Calculations on PbSr<sub>2</sub> (Fm-3m) with r²SCAN yield a harmonic average of the effective mass of holes over crystal directions of 0.542 mₑ, a Voigt–Reuss–Hill shear modulus of 16.67 GPa, an aggregate Young's modulus Y (VRH) of 40.98 GPa, a C<sub>11</sub> of 54.48 GPa and a C<sub>12</sub> of 10.59 GPa.
With rVV10, we obtain for Hf<sub>2</sub>SSe<sub>5</sub>Sn (P3m1) a harmonic average of the effective mass of holes over crystal directions of 0.292 mₑ, a Voigt–Reuss–Hill shear modulus of 20.46 GPa, an aggregate Young's modulus Y (VRH) of 51.44 GPa, a C<sub>11</sub> of 110.5 GPa and a C<sub>12</sub> of 25.71 GPa.
With mBEEF, we obtain for MgBe2ZnSe2S2 (P2) (remark: doubtful: the cell isn't fully relaxed) a harmonic average of the effective mass of holes over crystal directions of 0.550 mₑ and an energy of mixing ΔE<sub>mix</sub> (reference states: MgBe<sub>2</sub>ZnSe<sub>4</sub> and MgBe<sub>2</sub>ZnS<sub>4</sub>, both in space group P-42m) of 12.65 meV atom⁻¹.
With PBEsol, we obtain for InAl4P5 (I-4m2) a harmonic average of the effective mass of holes over crystal directions of 0.328 mₑ, a Voigt–Reuss–Hill shear modulus of 42.30 GPa, an aggregate Young's modulus Y (VRH) of 108.4 GPa, a C<sub>11</sub> of 148.3 GPa and a C<sub>12</sub> of 37.18 GPa.
With TASK, we obtain for ordered In<sub>0.25</sub>Al<sub>0.75</sub>P<sub>0.5</sub>Sb<sub>0.5</sub> (Cmm2) a harmonic average of the effective mass of holes over crystal directions of 0.281 mₑ.
With LDA, we obtain for Hf2HgI2Br2 (C2/m) a harmonic average of the effective mass of holes over crystal directions of 0.792 mₑ.
Calculations on ordered In<sub>0.5</sub>Al<sub>0.5</sub>N (P3m1) (+0.5% [0001] uniaxial strain) with PBEsol yield a harmonic average of the effective mass of holes over crystal directions of 0.391 mₑ, an E<sub>strain</sub> of 0.282 meV atom⁻¹ and a σ (uniaxial, tension positive) of 1.433 GPa.
Calculations on AsIn<sub>6</sub>P<sub>3</sub>Sb<sub>2</sub> (P1) with LMBJ yield a harmonic average of the effective mass of holes over crystal directions of 0.135 mₑ.